DFT results

HSE06@PBE run on anatase hafnium oxide in #141, neutral Hf-site vacancy, 30-atom simulation cell finished: computed maximum gap around the Fermi energy = 3.784 eV, computed highest occupied to lowest unoccupied eigenvalue gap = 1.965 eV, M_tot per cell = 4 μ_B, largest on-site spin moment = 0.397 μ_B; vs expt.: undoped HfO2 (phase not stated): band gap = 5.8 eV (approximate value)
SevenNet-0 (machine-learned potential) run on tetragonal BiPtHf(110) slab in #107, 7.2 Å thick finished: E_surf = 0.76 J/m²
SevenNet-l3i5 (machine-learned potential) run on trigonal Al5GaN6(10-10) slab in #157, 9.4 Å thick finished: E_surf = 2.22 J/m²
HSE run on monoclinic Al2GaAs2Sb in #8 finished: computed E_gap = 1.47 eV
GGA-PBEsol run on rhombohedral SnGeSSe(11-20) slab in #160, 4.0 Å thick finished: valence band maximum below the vacuum level = 4.86 eV
GGA-PBE run on rhombohedral AlIn4As5 in #160 finished: bulk modulus B = 51 GPa
GGA-PBE run on hexagonal zinc tin nitride(11-20) slab in #187, 7.4 Å thick finished: mean density of states in a window of roughly ±0.2 eV centred on EF = 0.271 states/eV per atom
MACE-MPA-0 (machine-learned potential) run on antiperovskite Sr3PbO in Pm-3m finished: ΔHf = -1.52 eV atom⁻¹